First-principles data

Ta2VC3 (space group C2/c) was studied in rSCAN, where its density of states within about 0.4 eV of the Fermi energy equals 0.424 states/eV per atom.
Within GGA-PBE, zinc metagermanate (ZnGeO3) (space group C2/m) is found to have a computed minimum direct band gap of 1.354 eV.